First-principles data

At the r2SCAN+rVV10 level, a (010) slab of AuSbTe [C2/c, No. 15] (top layer AuSb, then Te, from the bulk band edges) shows an ionization potential (IP) of 4.80 eV.
According to HSE06 hybrid DFT, a (001) slab of CO2 [P4_2/mnm, No. 136] (top layer CO2, then CO2, from the bulk band edges) has an ionization potential (IP) of 9.42 eV.
According to HSE06 hybrid DFT, a (10-10) slab of Cs3Bi2Br9 perovskite (top layer 2 Br, then CsBiBr, 2 Br and CsBiBr, from the bulk band edges) has an ionization potential (IP) of 6.52 eV.
At the r2SCAN meta-GGA level, a (10-1) slab of BaSb2B4O12 [C2/c, No. 15] (top layer a half layer of O, then a half layer of O, B, a half layer of O, O, O, a half layer of O and B, from the bulk band edges) shows an ionization potential (IP) of 8.15 eV.
At the HSE06 hybrid DFT level, a (110) slab of Sr3Al2Bi4 [C2/c, No. 15] (top layer a half layer of Sr, then Bi, from the bulk band edges) shows an ionization potential (IP) of 3.02 eV.
At the r2SCAN meta-GGA level, the (010) surface of KMgPO4·H2O [Pmn21] (ending in K over O, from the bulk band edges) shows an ionization potential (IP) of 5.16 eV.
At the r2SCAN+U level, a (10-2) slab of BaCaVO(PO4)2 [P2_1/c, No. 14] (top layer Ba, then O, from the bulk band edges) shows an ionization potential (IP) of 4.52 eV.
At the HSE06 hybrid DFT level, a (10-10) slab of MgZnSnF6 [P312, No. 149] (top layer Zn, then 2 F, from the bulk band edges) shows an ionization potential (IP) of 7.05 eV.
According to r2SCAN+U, a (001) slab of orthorhombic LiVO(PO4) (top layer a half layer of O, then V, O, P, Li2O4, P, O, V and 4 O, from the bulk band edges) has an ionization potential (IP) of 5.75 eV.
At the HSE06 hybrid DFT level, a (110) slab of chalcopyrite CuBSe2 (top layer Se, then CuB, from the bulk band edges) shows an ionization potential (IP) of 5.39 eV.
According to r2SCAN meta-GGA, a (112) slab of Mg2ZnMoN4 [I-42m, No. 121] (top layer N, then Mg2ZnMo, from the bulk band edges) has an ionization potential (IP) of 6.68 eV.
At the r2SCAN meta-GGA level, a (110) slab of Ca2CuF8 [C2/m, No. 12] (top layer F, then F and Ca, from the bulk band edges) (remark: The electron affinity lies outside the usual range, so it may be wrong) shows an ionization potential (IP) of 8.50 eV.